Computed values

tetragonal (P42/nmc) ZrO2 with Mg on 3.12% of the cation sites, compensating vacancies on 1.56% of the O sites and uncompensated vacancies on 3.12% of the O sites, stress-free, one quasi-random Zr31MgO61 cell by HSE06 on r2SCAN+rVV10 geometries (remark: the same calculation in r2SCAN+rVV10 missed its lab check) => ΔE vs. Pca2_1 15.5 meV per formula unit
amorphous In-Zn mixed oxide with a molar In-to-Zn ratio of 1:1, Zn atom (bonded to 4 O at 1.95 to 2.00 Å) (the lower in coupling of 2 such), non-defective cell, melt-quench realization 7 by HSE06 on r2SCAN geometries (remark: such values missed their lab check; a learned potential made the glass) => electric quadrupole interaction constant C_Q(⁶⁷Zn) -9.2 MHz
alpha-Al₂O₃ [R3̄c], N substituting for O neighboring Ga substituting for Al, charge 0, spin 1/2, about C1 symmetry, nucleus: Al with 5 O at 1.86 to 2.00 Å and 1 N at 1.89 Å, 1.89 Å from the atom with the most spin by r2SCAN on HSE06 geometries => quadrupole coupling constant CQ(²⁷Al) -6.10 MHz, atomic spin population (Voronoi partitioning) -0.001 electrons
clean Pt(111), C atom (bonded to 3 H and O) of intact adsorbed MeOH, surface concentration Γ = 0.94 nm⁻² by r2SCAN+rVV10 => C–H bond length 1.09 Å, C–O bond length 1.44 Å, height h above the top non-H atom of the adsorbate-free slab 3.0 Å
tetragonal (P42/nmc) Hf0.5Zr0.5O2 with Ba on 6.25% of the cation sites and compensating vacancies on 3.12% of the O sites, clamped to the polar phase's (111) plane at 0% biaxial strain, in its own lowest orientation, one quasi-random Hf15Zr15Ba2O62 cell by r2SCAN+rVV10 (remark: the tetragonal cell is distorted, and is tetragonal only on average) => ECN of O 3.3, mean bond length around O 2.149 Å
cubic Y₂O₃, O vacancy neighboring Al substituting for Y, charge -2, on the Y site with 6 O at 2.25 to 2.33 Å, atom: Al with 2 O at 1.83 Å, part of the defect by PBEsol ΔSCF on r2SCAN geometries (remark: such values missed their lab check, which had only other elements) => ΔEB(Al 2p) relative to Al_Y (q = 0) -2.25 eV
gaseous Y(iPr-fmd)3, name: tris(N,N'-diisopropylformamidinato)yttrium by binary-encounter-Bethe (BEB) theory on Hartree-Fock orbitals with an ωB97M-V threshold (remark: not checked against measurements) => total ionisation cross section σ_ion for 8 eV electrons 0.350 Å², total ionisation cross section σ_ion for 10 eV electrons 1.51 Å², total ionisation cross section σ_ion for 12 eV electrons 2.98 Å², total ionisation cross section σ_ion for 15 eV electrons 8.48 Å², total ionisation cross section σ_ion for 20 eV electrons 23.0 Å², total ionisation cross section σ_ion for 30 eV electrons 45.2 Å²
gaseous HOCO, name: hydroxyformyl radical by binary-encounter-Bethe (BEB) theory on G0W0 levels//ωB97X-D3(BJ) (remark: not checked against measurements) => total ionisation cross section σ_ion for 100 eV electrons 4.95 Å², total ionisation cross section σ_ion for 200 eV electrons 4.29 Å², total ionisation cross section σ_ion for 500 eV electrons 2.70 Å², total ionisation cross section σ_ion for 1000 eV electrons 1.69 Å²
As vacancy near the interface of pseudomorphic In₀.₅Ga₀.₅As on InP(001), 6.6 angstroms inside the In₀.₅Ga₀.₅As from interface 1, at a site with 2 Ga and 2 In bonds by HSE06 hybrid DFT (remark: one site in one model; one charge is only metastable; the defect moves or rebonds away from this site; not converged with the cell's size; this method missed its lab check) => vertical trap level above EV of In₀.₅Ga₀.₅As, charge state -2 → -3 1.23 eV, E_rel (q: -2 → -3, after the vertical transition) 0.26 eV, vertical trap level above EV of In₀.₅Ga₀.₅As, charge state -3 → -2 0.75 eV, E_rel (q: -3 → -2, after the vertical transition) 0.22 eV, configuration-coordinate difference ΔQ between the -2 and -3 charge states 5.8 amu^½ Å
ZrSiO4 [I41/amd], N on O's site, net spin 1 μB at charge +2 and 0 μB at charge +1, in a metastable form at charge +2 by r2SCAN meta-GGA (remark: one charge is never the lowest (negative U); the same atoms are lower as another defect; the spin is unsure; such values missed their lab check) => effective phonon energy at charge +2, +2/+1 configuration coordinate 44 meV, reorganisation energy λ for q = +1, starting at the q = +2 equilibrium geometry 1.27 eV, Huang–Rhys factor in charge state +1, starting from the geometry of charge state +2 23, effective phonon energy at charge +1, +2/+1 configuration coordinate 49 meV, 0 K emission peak width (FWHM) for capture of a CBM electron by the +2 charge state 0.65 eV
amorphous In-Zn mixed oxide with a molar In-to-Zn ratio of 5:1, Zn atom (bonded to 4 O; 3.83 Å from the defect) at an O vacancy (charge 0; the missing O was bonded to 3 In; nearest metals In at 1.7 Å, In at 1.8 Å, In at 2.1 Å, In at 3.5 Å and In at 3.8 Å) by r2SCAN meta-GGA (remark: such values missed their lab check; a learned potential made the glass; it may ionize in a larger cell; the sign means little, as η is near 1) => electric quadrupole interaction constant C_Q(⁶⁷Zn) 15.8 MHz, EFG tensor asymmetry 0.98
grain boundary diffusion of N along the Σ5 (210)[001] symmetric tilt grain boundary in fcc Au by DFT (PBEsol) (remark: the same calculation in r2SCAN missed its lab check; may depend on the cell's width) => Ea along [12̄0], with any defect formation energy included 0.55 eV, activation energy difference relative to bulk diffusion, along the easiest direction -0.28 eV, segregation-corrected activation energy difference, Qgb + E_seg − Q_bulk (easiest direction) -1.01 eV
bare cubic TaN(100), distorted, surface Ta atom (bonded to 5 N, and to O of the adsorbate; 0.6 Å below the adsorbate-free surface's top heavy atom) beside intact adsorbed AlMe2(OiPr), coverage 0.65 per nm² by r2SCAN ΔSCF on r2SCAN+rVV10 geometries (remark: its lab check passed, but had no case like this; the thin slab distorts; the surface is metastable, as it has a lower form; the slab is probably too thin, so it may be 0.4 eV off) => ΔBE(Ta 4f7/2) vs. the substrate peak -0.02 eV, initial-state Ta 4f7/2 chemical shift referenced to the substrate signal -0.15 eV, Ta 4f7/2 final-state shift vs. the substrate line 0.13 eV
amorphous Ga-Zn mixed oxide with a molar Ga-to-Zn ratio of 1:5, Zn atom (neighbours O at 1.92, 1.95, 1.95 and 2.05 Å; nearest metal Ga at 3.06 Å; 5.05 Å from the defect) at an O vacancy holding one H (charge 0; as H on metal; the missing O was bonded to 4 Zn; nearest metals Zn at 2.0 Å, Zn at 2.0 Å, Zn at 2.1 Å, Zn at 2.3 Å and Zn at 3.5 Å) by LAK on r2SCAN geometries (remark: a learned potential made the glass; it may ionize in a larger cell; this form is never the stable one in HSE06) => s-orbital spin population in the atom's PAW sphere 0.003 electrons, p-projected spin density integrated over the atomic PAW sphere 0.002 electrons, on-site d spin population (PAW sphere) 0.002 electrons
Al-doped antipolar orthorhombic Pbca ZrO₂ with 12.5% Al on the cation sites and 3.12% charge-compensating O vacancies on the O sites, coherent with the (111) plane of the polar phase at 0% biaxial strain, in its own most stable orientation, one SQS supercell (Zr₂₈Al₄O₆₂) by DFT (PBEsol) (remark: not checked against measurements; the polar phase is strongly distorted) => energy difference from the polar Pca2_1 film, E − E_film(Pca2_1) 32.3 meV per formula unit
amorphous In-Zn oxide (In:Zn = 2:1), O atom (bonded to 3 In; 2.74 Å from the defect) at interstitial H (charge -1; as H on metal; nearest metals Zn at 1.6 Å, Zn at 1.8 Å, Zn at 2.9 Å, In at 2.9 Å and In at 3.1 Å) by r2SCAN meta-GGA (remark: not checked against measurements; a learned potential made the glass; usually not the lowest form at this charge; without the cell's charged background, about 0.2 eV higher per unit of positive charge; with the core hole its sign may differ) => ΔEB(O 1s, initial state) with respect to the pristine-film O average -0.35 eV, ΔEB(O 1s, initial state) with respect to the same site in the defect-free cell 0.04 eV
4H-SiC [P6₃mc], C vacancy neighboring S substituting for C, most stable geometry for each charge state by r2SCAN meta-GGA (remark: not checked against measurements) => relaxation volume of the defect with charge 0 8.6 Å³, formation energy sensitivity to equibiaxial tensile strain in the (001) plane for the defect with charge 0, ∂E_form/∂ε -143 meV/%, lowest slope of formation energy vs. tensile strain among defect orientations, uniaxial stress along [100], charge 0 -177 meV/%, strain derivative of the defect formation energy for uniaxial stress along [100] (tensile strain positive), charge state 0, maximum over defect orientations 53 meV/%
β-Si3N4(10-10) with 4.5 NH2 and 4.5 NH per nm², band of the scissor of NH2 bonded to Si (6 modes per cell) at the reacting site before the step N-H* + HfCl4 → N-HfCl3* + HCl, 1.3 nm² cell by r2SCAN+rVV10 (remark: such values missed their lab check in r2SCAN+rVV10) => harmonic vibrational frequency (intensity-weighted average) 1582 cm^-1, harmonic wavenumber ν̃ of the deuterated analogue (D instead of H) 1179 cm^-1
V_O + 2F near the SiO₂/4H-SiC(112̄0) interface, 0.6 Å from interface 1 on the amorphous SiO₂ side by HSE06 hybrid DFT (remark: one site in one model; its rebonding leaves an atom further out short of a bond; this method missed its lab check) => A_iso(C1̄3) at the site of maximum spin density, q = +1 105.8 MHz
substitutional Ge on the Ta site in amorphous Ni₅₀Ta₅₀, site average by PBEsol on r2SCAN geometries (remark: the same calculation in r2SCAN missed its lab check; a learned potential made the glass; only 2 sites gave a value; sites were chosen for an easy hop of the host's atom) => vacancy-mechanism activation energy referenced to Ta self-diffusion, ΔEm − Eb with Eb positive for attraction 0.21 eV
reaction RhCp(CO)2* → Rh(cyclo[CCHCHCHCH])(CO)2* + H* on Rh(211) precovered with 11.2 H per nm², in-plane cell area 1.78 nm² by harmonic transition-state theory on optB88-vdW//rev-vdW-DF2 (remark: the same calculation in rev-vdW-DF2 missed its lab check on clean surfaces' barriers; an adsorbate's ring lies on the surface, and has nearly left its metal; the barrier may be too low, as DFT didn't follow the whole path; DFT didn't follow the whole path; the saddle is mainly another motion than the bond's breaking; may be too fast, as any rise to the separated fragments isn't counted) => log10 of the forward rate constant in s⁻¹ at 200 °C 6.1, log10 of the forward rate constant in s⁻¹ at 300 °C 7.4, log10 of the forward rate constant in s⁻¹ at 400 °C 8.3
regular N site near the Si₄O₅N₂/Si(001) interface, 0.1 Å into the amorphous Si4O5N2 from interface 2, total charge +1, reaction: H in a bond of the channel → H on the interface's N by HISS (remark: one path at one site in one model; the reactants have a lower arrangement; not checked against measurements) => Ea,fwd 1.62 eV, energy difference between final and initial states, E_f − Ei -0.56 eV
V_N–2F complex near the Si₂N₂O/Si(001) interface, Si side of interface 1, d = 0.2 Å by TASK (remark: one site in one model; one charge is only metastable; includes a wider rearrangement of the stack; the same calculation in HSE06 missed its lab check) => thermodynamic charge-state transition energy (+1/0) from the top of the silicon valence band 1.07 eV
MgO [Fm-3m], Ga on Mg's site next to Ga on Mg's site, charge -1, spin 1/2, about C2h symmetry, nucleus: Mg with 6 O at 2.01 to 2.12 Å, 4.45 Å from the atom with the most spin, mean of 2 alike by PBEsol on HSE06 geometries (remark: this charge is never the stable one) => magnesium-25 quadrupole coupling constant eQV_zz/h -4.94 MHz, atomic spin population (Voronoi partitioning) 0.004 electrons
the gas-phase protolysis SiH2I2 + PH3 → PH2SiHI2 + H2 by PBE0-D3(BJ)//ωB97X-D3(BJ) (remark: the same calculation in ωB97M-V missed its lab check on activation energies) => ΔH‡ (298 K, singlet path, vs. separated reactants) 192.2 kJ/mol
rhombohedral LaAlO₃, interstitial H atom neighboring N substituting for O, in the q = 0 charge state by r2SCAN meta-GGA (remark: such values missed their lab check) => initial-state EB(defective) − EB(pristine) for O 1s, averaged over 2 atoms 2.4 Å from the defect center -0.03 eV, initial-state EB(defective) − EB(pristine) for O 1s, averaged over 2 atoms 2.7 Å from the defect center -0.08 eV, initial-state EB(defective) − EB(pristine) for O 1s, averaged over 2 atoms 2.8 Å from the defect center -0.08 eV, initial-state EB(defective) − EB(pristine) for O 1s, averaged over 2 atoms 3.1 Å from the defect center -0.05 eV, initial-state shift in O 1s core-electron binding energy (ΔCEBE) from its perfect-crystal value, for a single atom 5.1 Å from the defect center 0.09 eV
α-cristobalite SiO₂(101) with a single-silanol density of 4.9 nm⁻², band of the free O-H stretch of hydrogen-bonded OH2 bonded to Mg (one mode per cell) at the reacting site before the step Mg-O-H* + HfCl4 → Mg-O-HfCl3* + HCl (earlier: MgCp2 binds at O-H and loses Cp as CpH, then H2O replaces the grafted group's Cp with OH, releasing CpH), in-plane cell area of 1.6 nm² by r2SCAN+rVV10 (remark: such values missed their lab check in r2SCAN+rVV10; other bonds also changed, which the equation doesn't show; rough for a hydrogen-bonded group) => anharmonic frequency (Morse estimate) 3648 cm^-1
monoclinic HfO2 [P21/c], Ca on Hf's site next to Zr on Hf's site, charge -2 by r2SCAN meta-GGA (remark: such values missed their lab check) => initial-state shift in O 1s core-electron binding energy (ΔCEBE) from its perfect-crystal value, for a single atom 4.2 Å from the defect center -0.65 eV
W_i in amorphous Si₂N₂O, total cell charge 0, mean over cells of the lowest-energy site by r2SCAN meta-GGA (remark: a learned potential made the glass; the guest binds to a flaw of the glass in some cells) => total magnetisation 2 μ_B
reaction of adsorbed Co(acac)3 with adsorbed O to Co(acac)2* + CH₃C(O)₂CHC(CH₃)O* on Co(0001), acac: acetylacetonate by harmonic transition-state theory on rev-vdW-DF2 (remark: this method missed its lab check on barriers; the barrier may be far too high, as the path may not begin at the reactant's lowest pose; DFT didn't follow the whole path) => common logarithm of the rate constant of the forward reaction in s⁻¹ per site, at 200 °C and unit coverages -6.3, common logarithm of the rate constant of the forward reaction in s⁻¹ per site, at 300 °C and unit coverages -2.9, common logarithm of the rate constant of the forward reaction in s⁻¹ per site, at 400 °C and unit coverages -0.5, log10 of the reverse rate constant in s⁻¹ at 300 °C, per site at unit coverages 1.3
(2×1)-reconstructed Ge(100) surface with each dimer capped by one SH and one H and all SH on the same side of the row, band of the S-H stretch of weakly hydrogen-bonded SH bonded to Ge (the lower in wavenumber of 2 such; one mode per cell) at the reacting site after the step S-H* + Hf(NMe2)4 → S-Hf(NMe2)3* + HNMe2, in-plane cell area of 1.3 nm² by r2SCAN+rVV10 (remark: the product may have lower forms; rough for a hydrogen-bonded group) => anharmonic frequency (Morse estimate) 2358 cm^-1
N monovacancy near the interface of h-BN-capped monolayer WSe₂, 1.9 Å into the h-BN from interface 1 by HSE06+D3(BJ) (remark: one site in one model; shallow levels aren't counted; includes a wider rearrangement of the stack) => stable defect charge at EF = EV of 1L-WSe₂ 1 e, stable charge state with the Fermi level at the conduction band minimum of monolayer WSe₂ 0.00 e